Simulation summary

## In2O3 in the amorphous phase, In atom (with a share of the trapped electrons; neighbours O at 2.07, 2.12, 2.17 and 2.50 Å; nearest metal In at 2.89 Å; 1.9 Å from the defect) at an O vacancy with one H 3.3 Å away (charge -1; as H on metal; the missing O was bonded to 3 In; the metals nearest to the vacant site are In at 1.4 Å, In at 1.9 Å, In at 2.3 Å, In at 3.1 Å and In at 3.8 Å)
HSE06 on r2SCAN geometries results
remark: such values missed their lab check, which had only other elements; a learned potential made the glass; metals trap two of the electrons, and in HSE06 such forms are almost never as stable as charge +1; the sign means little, as η is near 1
¹¹⁵In nuclear quadrupole coupling constant (C_Q): -168 MHz
EFG tensor asymmetry: 0.94

## the reaction chd* → cyclo[CH2CHCHCHCHCH]* + H* on Si/Ti-terminated C54-TiSi2(131) (axes a < b < c), chd: 1,3-cyclohexadiene
r2SCAN+rVV10//rev-vdW-DF2 results
remark: the same calculation in rev-vdW-DF2 missed its lab check
activation barrier relative to the adsorbed reactant: 0.60 eV
apparent activation barrier, referenced to the gas-phase reactant: -1.34 eV

## Mn5 cluster on defective freestanding 1L-MoS2, with 1 of every 16 top-face S atoms missing, most favorable stacked or standing-up configuration
r2SCAN+rVV10 results
shortest Mn-Mn distance in the cluster: 2.41 Å
shortest bond length to surface S: 2.27 Å
Bader net charge on the supported cluster (positive = electron-deficient): 1.98 e
cluster-projected net spin moment, Hirshfeld scheme: 5.5 Bohr magnetons
adhesion energy from a single-point free-cluster reference at the supported geometry (positive if bound): 6.00 eV

## bare Ir(111), reaction MoCl5 → MoCl4* + Cl* (dissociative adsorption), 1.02 nm² cell
r2SCAN+rVV10 results
remark: this method missed its lab check on barriers
E_a (relative to the adsorbed state): 0.12 eV
relative energy of the transition state (zero = separated reactants): -4.04 eV
reverse barrier: 0.36 eV